Relaxed structures from a DFT study of interstitial N at the C core of the basal 30° Shockley partial in SiC (P63mc)

They can include metastable forms and reference structures, such as a clean host or a free molecule. Learned potentials proposed many of the starting structures, and made any amorphous part.

The defect in the dipole's cell (C448NSi448, charge -1), relaxed in r2SCAN:
897
Lattice="19.1785 -20.1684 -0.681 18.2296 20.1684 0.7312 0 0 12.3107" pbc="T T T"
C 15.404 -0.335 0.021
C 19.076 -2.835 0.126
Si 15.505 -2.221 0.138
Si 20.834 -2.198 0.113
Si 11.795 0.251 0.054
C 17.26 -17.955 0.207
Si 20.828 -17.332 0.216
C 15.572 -5.375 0.245
C 20.907 -5.354 0.231
Si 19.117 -4.729 0.21
C 13.761 -2.867 0.196
C 24.441 -2.801 0.178
Si 26.214 -2.136 0.195
C 15.546 -15.43 0.291
C 20.88 -15.441 0.263
Si 19.108 -14.807 0.269
C 19.137 -12.912 0.294
C 24.497 -12.927 0.325
Si 15.581 -12.283 0.324
Si 20.923 -12.289 0.298
C 15.592 -10.4 0.319
C 20.932 -10.398 0.304
Si 17.369 -9.769 0.298
Si 22.715 -9.764 0.328
C 12.034 -7.887 0.343
C 17.366 -7.878 0.274
C 22.71 -7.863 0.317
Si 15.585 -7.257 0.284
Si 20.923 -7.244 0.279
Si 13.791 -4.751 0.274
Si 24.48 -4.697 0.274
C 10.219 -0.477 0.339
C 13.802 -12.897 0.364
C 10.255 -10.38 0.427
C 26.288 -10.409 0.392
Si 12.036 -9.765 0.369
Si 10.254 -7.273 0.404
Si 26.288 -7.216 0.396
C 10.251 -5.41 0.402
C 26.285 -5.303 0.36
Si 10.237 -2.259 0.368
Si 28.072 -9.777 0.459
C 28.069 -7.862 0.483
Si 8.482 -4.773 0.517
Si 29.895 -4.703 0.549
C 31.672 -5.356 0.605
C 8.482 -2.907 0.587
C 29.939 -2.804 0.609
C 3.214 -2.842 0.695
Si 4.998 -2.216 0.69
Si 31.751 -2.193 0.699
C 5.075 -0.325 0.803
C 31.877 -0.297 0.847
Si 8.666 0.241 0.769
Si 3.324 0.313 0.814
Si 30.141 0.346 0.916
Si 35.412 0.322 0.859
C 3.416 2.204 0.902
C 8.819 2.129 1.038
C 30.201 2.246 1.029
Si 7.041 2.788 0.973
Si 33.733 2.849 0.971
C 7.078 4.687 1.018
Si 5.297 5.337 0.983
Si 28.48 2.978 1.143
Si 10.695 5.277 1.136
Si 32.013 5.381 1.072
C 10.688 7.198 1.135
Si 7.11 7.852 1.053
C 28.49 4.834 1.164
Si 26.71 5.428 1.24
C 26.707 7.305 1.233
Si 12.47 7.836 1.211
Si 28.486 7.916 1.173
C 12.464 9.742 1.222
Si 24.926 10.408 1.232
C 24.928 12.287 1.232
C 25.004 2.257 1.313
Si 12.528 2.762 1.331
C 12.498 4.668 1.256
C 17.868 4.725 1.349
C 23.185 4.757 1.319
Si 16.075 5.343 1.319
Si 21.405 5.375 1.338
C 16.051 7.24 1.282
C 21.384 7.267 1.309
Si 17.826 7.872 1.304
Si 23.153 7.902 1.286
C 17.816 9.762 1.297
C 23.149 9.781 1.272
Si 14.246 10.38 1.266
Si 19.594 10.398 1.299
C 14.251 12.283 1.29
C 19.6 12.291 1.313
Si 12.472 12.915 1.255
Si 17.824 12.912 1.32
Si 23.157 12.915 1.283
C 23.171 14.796 1.323
Si 25.081 0.356 1.433
C 14.359 2.182 1.403
C 19.718 2.218 1.415
Si 17.926 2.836 1.41
Si 23.229 2.869 1.366
C 17.847 14.802 1.357
Si 16.076 15.435 1.353
Si 21.407 15.434 1.359
C 16.124 17.332 1.417
Si 17.913 17.964 1.442
C 18.084 -0.32 1.535
C 23.354 -0.296 1.517
Si 19.824 0.323 1.511
C 17.988 19.859 1.528
Si 18.177 -2.208 1.647
C 12.778 -0.372 1.613
Si 14.508 0.285 1.556
C 19.924 -17.959 1.741
C 16.433 -2.848 1.671
C 21.744 -2.823 1.679
Si 12.877 -2.245 1.73
Si 23.511 -2.181 1.68
Si 18.161 -17.328 1.753
C 18.209 -15.438 1.803
Si 16.441 -14.801 1.829
Si 21.787 -14.815 1.812
C 21.815 -12.916 1.836
Si 18.249 -12.287 1.837
C 18.26 -10.4 1.838
Si 20.039 -9.767 1.838
C 14.703 -7.884 1.834
C 20.035 -7.872 1.82
Si 18.252 -7.252 1.806
C 12.921 -5.397 1.837
C 18.238 -5.366 1.761
C 23.589 -5.336 1.815
Si 16.455 -4.737 1.762
Si 21.791 -4.718 1.765
C 11.141 -2.927 1.841
C 27.211 -2.723 1.816
C 16.467 -12.908 1.856
Si 12.921 -12.265 1.913
Si 23.605 -12.297 1.861
C 12.926 -10.388 1.903
C 23.61 -10.399 1.875
Si 14.704 -9.767 1.861
Si 25.395 -9.766 1.921
C 25.391 -7.852 1.924
Si 12.925 -7.267 1.866
Si 23.602 -7.232 1.861
Si 11.146 -4.783 1.912
Si 27.194 -4.657 1.905
Si 9.367 -9.754 1.976
C 9.368 -7.874 1.964
Si 7.59 -7.265 2.031
Si 28.967 -7.231 2.04
C 7.596 -5.397 2.064
C 28.977 -5.323 2.056
Si 5.837 -4.745 2.13
Si 29.052 -2.16 2.148
Si 32.579 -4.727 2.169
C 5.866 -2.857 2.205
C 32.627 -2.828 2.238
Si 2.349 -2.207 2.248
Si 7.649 -2.245 2.168
Si 34.424 -2.202 2.281
C 7.757 -0.359 2.33
C 2.426 -0.312 2.337
Si 0.667 0.318 2.345
Si 27.638 0.555 2.349
C 34.511 -0.306 2.383
Si 6.009 0.29 2.354
Si 32.756 0.331 2.413
C 29.274 -0.293 2.46
C 6.11 2.18 2.483
C 32.839 2.222 2.504
Si 4.337 2.821 2.459
C 4.386 4.714 2.507
Si 9.781 2.701 2.635
Si 31.089 2.866 2.571
C 9.79 4.628 2.646
C 31.121 4.756 2.617
Si 8 5.295 2.579
C 8.006 7.211 2.598
C 27.622 2.374 2.706
Si 29.368 5.427 2.695
C 29.374 7.304 2.703
Si 9.792 7.833 2.665
C 9.787 9.744 2.688
Si 25.855 2.924 2.823
C 25.829 4.797 2.797
Si 13.388 5.301 2.801
Si 24.055 5.403 2.843
C 13.371 7.212 2.767
C 18.721 7.255 2.849
C 24.044 7.288 2.822
Si 15.15 7.853 2.812
Si 20.493 7.886 2.847
Si 25.818 7.915 2.779
C 15.141 9.749 2.811
C 20.485 9.772 2.835
C 25.817 9.789 2.763
Si 11.569 10.38 2.751
Si 16.922 10.388 2.834
Si 22.261 10.408 2.816
C 11.569 12.292 2.779
C 22.266 12.295 2.824
Si 15.149 12.909 2.84
C 11.614 2.096 2.858
C 22.366 2.233 2.923
Si 15.249 2.82 2.93
Si 20.585 2.85 2.942
C 15.194 4.709 2.859
C 20.531 4.738 2.888
Si 18.746 5.36 2.883
C 16.928 12.286 2.853
Si 20.493 12.917 2.853
C 15.174 14.803 2.874
C 20.514 14.804 2.891
Si 18.746 15.436 2.906
C 26.06 -0.245 2.988
Si 22.459 0.338 3.035
C 17.058 2.209 2.959
C 18.791 17.331 2.968
C 15.479 -0.331 3.08
C 20.717 -0.31 3.073
Si 17.197 0.314 3.056
C 13.84 -2.881 3.226
C 19.07 -2.834 3.21
Si 15.556 -2.218 3.195
Si 20.829 -2.198 3.195
Si 11.866 0.201 3.163
C 17.262 -17.955 3.281
Si 20.83 -17.334 3.292
C 20.881 -15.442 3.341
Si 19.108 -14.808 3.346
C 15.582 -5.38 3.321
C 20.906 -5.354 3.31
Si 13.807 -4.752 3.343
Si 19.116 -4.728 3.289
C 24.456 -2.788 3.255
Si 26.241 -2.117 3.279
C 15.547 -15.43 3.367
C 13.803 -12.896 3.441
C 19.137 -12.912 3.372
C 24.498 -12.929 3.403
Si 15.582 -12.281 3.402
Si 20.923 -12.29 3.375
C 15.591 -10.397 3.398
C 20.932 -10.398 3.382
Si 12.036 -9.758 3.448
Si 17.37 -9.769 3.376
Si 22.715 -9.765 3.405
C 12.035 -7.876 3.422
C 17.368 -7.88 3.352
C 22.709 -7.864 3.395
Si 15.589 -7.258 3.361
Si 20.923 -7.244 3.357
C 26.287 -5.303 3.436
Si 24.485 -4.691 3.352
Si 10.267 -2.372 3.372
C 10.257 -10.377 3.504
C 26.288 -10.411 3.47
Si 28.072 -9.778 3.536
Si 10.261 -7.249 3.49
Si 26.288 -7.216 3.472
C 10.266 -5.368 3.501
C 28.069 -7.863 3.56
Si 8.48 -4.779 3.6
Si 29.894 -4.704 3.631
C 31.671 -5.356 3.683
C 8.501 -2.917 3.676
C 29.935 -2.805 3.698
C 3.219 -2.84 3.772
Si 5.006 -2.215 3.766
Si 31.745 -2.189 3.783
C 5.096 -0.323 3.879
C 31.856 -0.293 3.943
Si 8.666 0.22 3.929
Si 3.335 0.312 3.889
Si 35.415 0.322 3.931
C 10.314 -0.626 3.958
Si 30.1 0.354 4.011
C 3.42 2.202 3.978
Si 33.734 2.849 4.046
C 8.825 2.106 4.118
C 30.203 2.244 4.113
Si 7.041 2.781 4.053
C 7.082 4.68 4.098
Si 5.299 5.334 4.061
Si 32.014 5.381 4.149
Si 7.111 7.85 4.13
Si 28.475 2.934 4.23
C 28.485 4.81 4.245
Si 10.693 5.264 4.215
C 10.688 7.189 4.214
C 12.493 4.64 4.332
Si 26.712 5.424 4.318
C 26.709 7.304 4.31
Si 12.469 7.834 4.289
Si 28.486 7.919 4.25
C 12.463 9.74 4.299
C 23.149 9.782 4.349
Si 14.245 10.379 4.344
Si 24.926 10.411 4.31
C 24.928 12.292 4.31
Si 12.471 12.915 4.333
C 25.004 2.266 4.388
Si 12.518 2.721 4.406
Si 23.23 2.87 4.442
C 17.869 4.726 4.429
C 23.185 4.758 4.396
Si 16.076 5.341 4.399
Si 21.406 5.376 4.416
C 16.052 7.239 4.361
C 21.385 7.268 4.387
Si 17.826 7.872 4.382
Si 23.154 7.903 4.363
C 17.816 9.762 4.375
Si 19.594 10.399 4.376
C 14.251 12.283 4.368
C 19.6 12.292 4.389
Si 17.824 12.912 4.397
Si 23.157 12.917 4.36
C 17.848 14.802 4.432
C 23.173 14.799 4.399
Si 16.077 15.435 4.429
Si 21.409 15.436 4.435
Si 25.12 0.373 4.495
C 14.376 2.194 4.474
C 19.719 2.218 4.496
Si 17.928 2.836 4.491
C 16.126 17.331 4.491
Si 17.915 17.964 4.515
C 12.957 -0.358 4.616
C 18.082 -0.319 4.628
C 23.373 -0.287 4.579
Si 14.609 0.311 4.599
Si 19.823 0.322 4.598
C 17.992 19.859 4.596
Si 13.011 -2.234 4.742
Si 18.17 -2.207 4.736
C 19.921 -17.958 4.816
Si 18.158 -17.327 4.83
C 18.237 -5.365 4.841
Si 16.453 -4.737 4.843
Si 21.792 -4.716 4.842
C 11.284 -2.803 4.826
C 16.418 -2.845 4.768
C 21.746 -2.82 4.756
Si 23.514 -2.173 4.753
C 18.208 -15.437 4.88
Si 16.44 -14.801 4.907
Si 21.785 -14.813 4.889
C 16.467 -12.908 4.933
C 21.814 -12.914 4.914
Si 18.249 -12.287 4.914
Si 23.604 -12.295 4.938
C 18.26 -10.4 4.915
Si 14.702 -9.761 4.938
Si 20.039 -9.767 4.916
C 14.698 -7.873 4.911
C 20.035 -7.872 4.898
Si 18.252 -7.251 4.884
Si 12.917 -7.244 4.945
Si 23.602 -7.232 4.937
C 12.911 -5.361 4.916
C 23.59 -5.336 4.89
C 27.202 -2.732 4.897
Si 12.922 -12.263 4.989
C 12.926 -10.385 4.979
C 23.61 -10.397 4.951
Si 25.395 -9.765 4.997
C 9.363 -7.875 5.034
C 25.391 -7.851 5.001
Si 11.142 -4.69 5.029
Si 27.192 -4.661 4.983
Si 9.365 -9.754 5.051
Si 7.587 -7.259 5.112
Si 28.966 -7.232 5.117
C 28.975 -5.326 5.134
C 7.593 -5.386 5.15
Si 5.833 -4.74 5.209
Si 32.581 -4.728 5.245
Si 29.024 -2.149 5.227
C 5.863 -2.85 5.284
C 32.633 -2.83 5.312
Si 2.342 -2.206 5.32
Si 7.654 -2.241 5.267
C 10.685 -1.347 5.343
Si 34.429 -2.202 5.356
C 2.413 -0.311 5.402
Si 0.659 0.32 5.416
C 7.755 -0.351 5.469
C 29.163 -0.262 5.521
C 34.52 -0.306 5.455
Si 5.989 0.294 5.453
Si 32.77 0.332 5.481
Si 4.33 2.824 5.538
C 6.103 2.184 5.566
C 32.843 2.223 5.581
Si 31.093 2.868 5.644
C 4.383 4.717 5.585
Si 9.768 2.679 5.72
C 9.788 4.614 5.726
C 31.123 4.757 5.693
Si 7.999 5.293 5.659
C 8.006 7.21 5.676
Si 9.792 7.832 5.742
C 27.593 2.378 5.779
Si 29.37 5.43 5.764
C 13.371 7.208 5.84
C 29.375 7.306 5.777
C 9.787 9.743 5.765
C 25.816 9.789 5.839
Si 11.568 10.38 5.829
C 11.58 2.002 5.926
Si 25.84 2.935 5.898
C 15.192 4.706 5.94
C 25.823 4.804 5.876
Si 13.387 5.296 5.872
Si 24.052 5.407 5.921
C 18.722 7.254 5.927
C 24.043 7.291 5.899
Si 15.149 7.852 5.889
Si 20.493 7.886 5.925
Si 25.818 7.915 5.855
C 15.14 9.749 5.888
C 20.485 9.772 5.913
Si 16.922 10.388 5.912
Si 22.261 10.407 5.893
C 11.569 12.291 5.856
C 16.928 12.286 5.93
C 22.265 12.295 5.9
Si 15.15 12.908 5.917
Si 20.492 12.917 5.929
C 25.954 -0.283 6.044
C 17.052 2.206 6.04
C 22.369 2.233 6.002
Si 15.245 2.816 6.011
Si 20.586 2.849 6.022
C 20.532 4.738 5.966
Si 18.747 5.36 5.962
C 15.175 14.802 5.951
C 20.511 14.803 5.966
Si 18.744 15.436 5.982
C 18.787 17.331 6.043
Si 11.889 0.038 6.094
Si 22.469 0.338 6.107
Si 27.593 0.559 6.143
C 15.454 -0.334 6.183
C 20.724 -0.31 6.154
Si 17.183 0.311 6.154
C 19.07 -2.834 6.292
C 24.44 -2.8 6.334
Si 15.525 -2.219 6.303
Si 20.831 -2.198 6.274
C 17.26 -17.955 6.359
Si 20.821 -17.329 6.37
C 15.546 -15.43 6.446
C 20.877 -15.438 6.418
Si 19.105 -14.805 6.424
C 19.136 -12.91 6.45
C 17.366 -7.877 6.429
Si 15.586 -7.254 6.439
Si 20.923 -7.244 6.435
C 15.576 -5.373 6.401
C 20.906 -5.354 6.388
Si 13.798 -4.743 6.431
Si 19.115 -4.728 6.368
Si 24.479 -4.697 6.43
C 13.778 -2.86 6.359
Si 26.214 -2.136 6.35
C 13.802 -12.896 6.518
C 24.495 -12.923 6.481
Si 15.581 -12.28 6.478
Si 20.921 -12.287 6.452
C 15.591 -10.396 6.473
C 20.932 -10.396 6.459
C 26.288 -10.409 6.547
Si 12.034 -9.756 6.523
Si 17.369 -9.768 6.453
Si 22.715 -9.763 6.482
C 12.03 -7.872 6.496
C 22.71 -7.862 6.473
C 26.285 -5.302 6.515
C 10.256 -10.377 6.58
Si 28.071 -9.777 6.613
C 28.068 -7.862 6.638
Si 10.251 -7.253 6.554
Si 26.288 -7.216 6.551
C 10.242 -5.375 6.557
Si 8.471 -4.758 6.693
Si 29.896 -4.703 6.704
C 31.672 -5.356 6.76
C 8.404 -2.895 6.813
C 3.202 -2.842 6.846
C 29.94 -2.803 6.764
Si 4.979 -2.214 6.843
Si 31.752 -2.193 6.854
Si 10.022 -2.026 6.878
C 5.038 -0.32 6.947
C 31.877 -0.297 7.001
Si 3.299 0.316 6.958
Si 35.412 0.322 7.009
Si 8.503 0.295 7.137
Si 30.142 0.346 7.071
C 3.407 2.208 7.055
Si 7.01 2.809 7.143
Si 33.733 2.849 7.125
Si 5.29 5.344 7.14
C 8.791 2.143 7.219
C 30.201 2.246 7.184
C 7.071 4.697 7.179
Si 32.013 5.382 7.227
Si 7.11 7.853 7.208
Si 28.48 2.978 7.298
C 28.49 4.834 7.319
Si 10.692 5.269 7.288
C 10.687 7.192 7.289
Si 28.486 7.918 7.327
C 12.487 4.636 7.39
Si 26.71 5.429 7.395
C 16.052 7.238 7.438
C 26.708 7.306 7.388
Si 12.469 7.834 7.362
Si 23.154 7.903 7.441
C 12.463 9.74 7.375
C 23.148 9.781 7.426
Si 14.245 10.379 7.421
Si 24.925 10.409 7.387
C 14.251 12.283 7.445
C 24.925 12.289 7.386
Si 12.471 12.915 7.41
Si 23.154 12.916 7.436
C 14.349 2.169 7.545
C 25.004 2.256 7.469
Si 12.509 2.717 7.466
Si 23.229 2.869 7.523
C 17.868 4.724 7.507
C 23.185 4.758 7.475
Si 16.075 5.34 7.476
Si 21.406 5.375 7.494
C 21.385 7.267 7.465
Si 17.826 7.872 7.46
C 17.815 9.762 7.452
Si 19.594 10.399 7.454
C 19.599 12.292 7.466
Si 17.823 12.912 7.474
C 17.847 14.802 7.51
C 23.165 14.797 7.474
Si 16.076 15.435 7.506
Si 21.402 15.435 7.512
Si 25.081 0.356 7.589
C 19.716 2.217 7.574
Si 17.923 2.834 7.57
C 16.124 17.332 7.57
Si 17.913 17.964 7.592
N 9.956 -0.484 7.702
C 12.77 -0.394 7.735
C 18.075 -0.322 7.711
C 23.354 -0.296 7.675
Si 14.503 0.275 7.68
Si 19.819 0.321 7.678
C 17.989 19.86 7.673
C 21.743 -2.823 7.836
Si 18.164 -2.209 7.818
Si 23.51 -2.181 7.837
C 19.916 -17.955 7.895
Si 18.156 -17.325 7.908
C 18.234 -5.364 7.919
Si 16.449 -4.736 7.924
Si 21.79 -4.718 7.921
C 16.411 -2.846 7.854
Si 12.855 -2.261 7.894
C 18.206 -15.435 7.958
Si 16.44 -14.8 7.984
Si 21.778 -14.806 7.968
C 16.466 -12.907 8.01
C 21.811 -12.909 7.992
Si 18.248 -12.285 7.992
Si 23.602 -12.294 8.017
C 18.259 -10.398 7.993
C 23.609 -10.396 8.03
Si 14.703 -9.765 8.016
Si 20.039 -9.766 7.994
C 14.7 -7.88 7.988
C 20.034 -7.871 7.975
Si 12.921 -7.26 8.022
Si 18.251 -7.251 7.962
Si 23.602 -7.232 8.016
C 12.912 -5.386 7.993
C 23.589 -5.336 7.971
C 27.211 -2.722 7.971
Si 12.921 -12.264 8.067
C 12.926 -10.386 8.055
Si 9.364 -9.755 8.126
Si 25.395 -9.764 8.075
C 9.362 -7.876 8.108
C 25.391 -7.851 8.079
Si 11.13 -4.775 8.071
Si 27.195 -4.657 8.06
C 11.115 -2.925 8.059
Si 7.583 -7.265 8.187
Si 28.967 -7.231 8.194
C 7.58 -5.397 8.224
C 28.977 -5.322 8.211
Si 5.816 -4.75 8.29
Si 32.579 -4.726 8.324
Si 29.053 -2.16 8.303
C 5.797 -2.866 8.377
C 32.628 -2.827 8.392
Si 2.334 -2.206 8.401
Si 7.54 -2.232 8.368
Si 34.426 -2.202 8.436
C 2.401 -0.31 8.484
C 34.513 -0.306 8.536
Si 0.652 0.321 8.495
Si 5.864 0.316 8.539
Si 27.639 0.555 8.504
C 7.531 -0.34 8.554
C 29.275 -0.293 8.615
Si 32.758 0.331 8.568
C 6.069 2.202 8.647
Si 4.309 2.84 8.619
C 32.84 2.222 8.659
Si 31.089 2.866 8.726
C 4.373 4.729 8.664
Si 7.996 5.304 8.738
Si 9.778 2.724 8.81
C 9.787 4.642 8.805
C 31.122 4.756 8.772
Si 29.368 5.427 8.85
C 8.004 7.217 8.754
Si 9.792 7.836 8.818
C 9.787 9.746 8.841
C 27.623 2.374 8.861
Si 13.384 5.296 8.943
C 13.369 7.208 8.913
C 29.374 7.305 8.858
Si 25.818 7.914 8.933
C 25.815 9.788 8.917
Si 11.569 10.381 8.906
C 11.57 12.292 8.934
C 11.62 2.135 9.019
Si 25.855 2.924 8.978
C 15.187 4.699 9.012
C 20.53 4.738 9.044
C 25.829 4.797 8.952
Si 18.746 5.359 9.039
Si 24.056 5.403 8.998
C 18.721 7.254 9.004
C 24.044 7.288 8.977
Si 15.148 7.852 8.965
Si 20.492 7.886 9.002
C 15.14 9.749 8.966
C 20.484 9.771 8.99
Si 16.921 10.388 8.989
Si 22.26 10.407 8.971
C 16.928 12.286 9.007
C 22.264 12.294 8.978
Si 15.15 12.909 8.994
Si 20.491 12.916 9.007
C 15.174 14.803 9.029
C 20.509 14.802 9.045
C 26.062 -0.245 9.143
C 17.041 2.202 9.115
C 22.365 2.233 9.08
Si 15.232 2.806 9.083
Si 20.583 2.849 9.099
Si 18.743 15.435 9.06
C 18.782 17.33 9.122
C 10.151 -0.5 9.221
C 20.715 -0.311 9.234
Si 11.836 0.249 9.247
Si 17.151 0.306 9.225
Si 22.457 0.337 9.193
C 15.402 -0.337 9.256
C 17.26 -17.954 9.438
Si 20.816 -17.326 9.45
Si 19.114 -4.729 9.446
C 13.75 -2.87 9.441
C 19.067 -2.835 9.369
C 24.458 -2.788 9.41
Si 15.497 -2.223 9.377
Si 20.828 -2.199 9.352
Si 26.242 -2.117 9.434
C 15.546 -15.43 9.523
C 20.874 -15.435 9.497
Si 19.103 -14.804 9.502
C 19.134 -12.909 9.528
Si 20.921 -12.287 9.531
C 20.931 -10.396 9.538
Si 17.369 -9.768 9.531
C 17.365 -7.877 9.507
Si 15.584 -7.256 9.517
Si 20.922 -7.244 9.513
C 15.569 -5.375 9.479
C 20.905 -5.354 9.466
Si 13.786 -4.752 9.512
Si 24.486 -4.691 9.507
C 13.802 -12.896 9.595
C 24.496 -12.924 9.558
Si 15.581 -12.281 9.556
C 15.591 -10.398 9.551
C 26.288 -10.407 9.625
Si 12.035 -9.762 9.601
Si 22.714 -9.764 9.561
C 12.032 -7.882 9.575
C 22.709 -7.863 9.551
Si 10.251 -7.269 9.637
Si 26.288 -7.216 9.627
C 10.245 -5.401 9.635
C 26.288 -5.303 9.591
Si 10.233 -2.33 9.645
C 10.255 -10.379 9.657
Si 28.072 -9.777 9.69
C 28.069 -7.862 9.715
C 31.671 -5.356 9.838
Si 8.469 -4.776 9.753
Si 29.894 -4.704 9.787
C 8.46 -2.902 9.826
C 3.187 -2.845 9.933
C 29.936 -2.805 9.854
Si 4.956 -2.213 9.934
Si 31.747 -2.189 9.939
C 4.993 -0.321 10.049
Si 8.602 0.243 10.043
C 31.858 -0.293 10.098
Si 3.275 0.32 10.053
Si 35.414 0.323 10.088
C 3.397 2.212 10.137
Si 30.102 0.354 10.166
Si 7.027 2.792 10.215
Si 33.733 2.85 10.202
Si 5.293 5.341 10.217
C 8.817 2.123 10.282
C 30.204 2.244 10.269
C 7.076 4.689 10.254
Si 32.014 5.382 10.304
Si 7.11 7.855 10.287
Si 28.475 2.934 10.385
C 28.486 4.81 10.4
Si 10.694 5.285 10.371
C 10.687 7.203 10.368
Si 12.47 7.836 10.441
Si 28.485 7.918 10.404
C 25.004 2.266 10.542
C 12.496 4.675 10.481
Si 26.712 5.423 10.473
C 16.049 7.237 10.514
C 21.384 7.267 10.542
C 26.709 7.302 10.465
Si 17.824 7.871 10.537
Si 23.153 7.902 10.518
C 12.464 9.741 10.453
C 17.815 9.761 10.53
C 23.148 9.781 10.504
Si 14.246 10.38 10.499
Si 19.594 10.398 10.532
Si 24.925 10.408 10.465
C 14.251 12.284 10.523
C 19.6 12.291 10.545
C 24.924 12.286 10.465
Si 12.472 12.915 10.488
Si 23.153 12.912 10.517
Si 25.121 0.373 10.649
C 14.35 2.183 10.63
Si 12.526 2.776 10.565
Si 17.918 2.832 10.645
Si 23.23 2.87 10.597
C 17.865 4.722 10.583
C 23.185 4.758 10.551
Si 16.071 5.338 10.552
Si 21.406 5.376 10.571
Si 17.824 12.912 10.553
C 17.847 14.802 10.589
C 23.161 14.791 10.558
Si 16.077 15.435 10.585
Si 21.398 15.432 10.593
C 16.125 17.331 10.648
C 23.375 -0.287 10.733
C 19.712 2.216 10.65
Si 17.913 17.964 10.672
C 12.737 -0.358 10.83
C 18.06 -0.322 10.781
Si 14.479 0.286 10.775
Si 19.81 0.32 10.751
C 17.99 19.86 10.755
C 16.403 -2.846 10.922
C 21.749 -2.821 10.909
Si 18.158 -2.21 10.889
Si 23.517 -2.173 10.908
C 19.916 -17.956 10.976
Si 18.156 -17.326 10.987
C 18.206 -15.436 11.036
Si 21.783 -14.811 11.045
Si 18.25 -7.251 11.04
C 18.233 -5.364 10.996
C 23.591 -5.336 11.045
Si 16.446 -4.736 10.999
Si 21.793 -4.717 10.997
Si 12.849 -2.24 10.976
Si 16.439 -14.801 11.063
C 16.466 -12.908 11.089
C 21.813 -12.913 11.069
Si 12.921 -12.266 11.144
Si 18.248 -12.286 11.071
Si 23.603 -12.295 11.094
C 12.927 -10.39 11.133
C 18.259 -10.399 11.071
C 23.61 -10.397 11.108
Si 14.704 -9.767 11.094
Si 20.038 -9.766 11.072
C 14.701 -7.883 11.067
C 20.033 -7.871 11.053
Si 12.922 -7.267 11.101
Si 23.602 -7.232 11.092
C 12.914 -5.397 11.073
Si 27.192 -4.661 11.139
C 11.123 -2.917 11.136
C 27.202 -2.733 11.052
Si 9.364 -9.761 11.206
Si 25.395 -9.764 11.154
C 9.361 -7.886 11.189
C 25.392 -7.851 11.156
Si 11.136 -4.782 11.154
Si 7.586 -7.267 11.264
Si 28.967 -7.232 11.273
C 7.588 -5.397 11.298
C 28.975 -5.327 11.29
Si 5.828 -4.746 11.362
Si 32.581 -4.728 11.401
C 5.843 -2.859 11.434
Si 7.62 -2.239 11.408
Si 29.024 -2.149 11.382
C 32.633 -2.83 11.468
Si 2.333 -2.206 11.486
Si 34.429 -2.202 11.513
C 7.664 -0.359 11.542
C 2.399 -0.311 11.58
C 34.521 -0.306 11.613
Si 0.651 0.321 11.583
Si 5.946 0.295 11.575
Si 32.77 0.332 11.637
C 29.163 -0.262 11.676
C 6.092 2.185 11.717
C 32.844 2.223 11.737
Si 4.325 2.828 11.692
C 4.38 4.72 11.74
Si 31.093 2.868 11.8
C 31.123 4.757 11.849
Si 8 5.301 11.814
C 8.005 7.217 11.831
C 27.594 2.378 11.934
Si 9.787 2.712 11.879
C 9.79 4.64 11.878
Si 29.369 5.43 11.919
C 29.375 7.306 11.932
Si 9.791 7.838 11.898
C 9.787 9.747 11.92
C 25.823 4.804 12.032
Si 13.389 5.31 12.031
C 13.372 7.217 11.996
Si 15.15 7.855 12.043
Si 25.817 7.912 12.01
C 15.141 9.751 12.043
C 25.815 9.785 11.994
Si 11.57 10.381 11.984
Si 22.26 10.406 12.05
C 11.57 12.291 12.011
C 11.63 2.149 12.098
Si 25.841 2.934 12.053
C 15.189 4.704 12.093
C 20.531 4.738 12.12
Si 18.746 5.359 12.115
Si 24.052 5.406 12.076
C 18.721 7.254 12.081
C 24.042 7.289 12.055
Si 20.492 7.885 12.079
C 20.484 9.771 12.068
Si 16.922 10.389 12.067
C 16.929 12.287 12.086
C 22.264 12.293 12.058
Si 15.15 12.909 12.072
Si 20.492 12.915 12.087
C 15.175 14.802 12.107
C 20.509 14.801 12.126
Si 18.743 15.435 12.14
C 25.955 -0.283 12.199
C 17.044 2.204 12.194
C 22.369 2.233 12.155
Si 15.237 2.811 12.166
Si 20.585 2.849 12.174
C 18.781 17.33 12.204
C 20.726 -0.31 12.301
Si 17.153 0.308 12.3
Si 22.47 0.338 12.258
Si 27.594 0.559 12.298
